formula; theory; remark; result
P4/nmm LaSF(001) on P63/mmc MoS2(0001); r2SCAN+rVV10; -; "work of separation 0.297 J/m²; d_min (film–substrate) 3.43 Å; interface dipole Δ -0.0960 eV"
pentavanadium trisilicide (100) on top of molybdenum (100); r2SCAN+rVV10; -; "work of separation 5.02 J/m²; d_min (film–substrate) 2.24 Å; ΔΦ (V5Si3 relative to Mo) -0.307 eV"
NaHoS2 (10-14) on top of monoclinic alumina (100); r2SCAN+rVV10; -; "work of separation 0.369 J/m²; d_min (film–substrate) 2.86 Å; interface dipole Δ 0.414 eV"
Pm-3m LaPd3(100) on P63/mmc MnTe(10-10); r2SCAN+rVV10; this method failed a lab check: work of separation; work of separation 2.10 J/m²
Ba4Ta2O9 (0001) on top of copper gallium sulfide (101); r2SCAN+rVV10; -; "work of separation 0.676 J/m²; d_min (film–substrate) 1.89 Å; interface dipole Δ -2.39 eV"
platinum (111) on top of iron distannide (110); r2SCAN+rVV10; -; "work of separation 2.90 J/m²; d_min (film–substrate) 2.61 Å; ΔΦ (Pt relative to FeSn2) 1.30 eV"
KLaTe2 (0001) on top of orthorhombic barium titanate (100); r2SCAN+rVV10; -; "work of separation 0.511 J/m²; d_min (film–substrate) 2.56 Å; interface dipole Δ -1.73 eV"
AgCu2PS4 (110) on top of RbTbS2 (10-11); r2SCAN+rVV10; -; "work of separation 0.382 J/m²; d_min (film–substrate) 2.28 Å; interface dipole Δ 1.21 eV"